LuSc3Au4Sn4 (P-43m, #215) was studied in HSE06 hybrid DFT (remark: doubtful: it includes the strain energy of another functional's geometry), where its ΔH_mix relative to ScAuSn (F-43m) and LuAuSn (F-43m) equals 1.943 meV/atom.